{"compound": "Ni4Pd3", "space_group": "I4/mmm", "method": "BEEF-vdW", "mean atomic volume [Å³/atom]": 13.2}
{"compound": "KNaSrCaCl6", "space_group": "R3", "method": "HSE06", "calculated Eg [eV]": 6.72}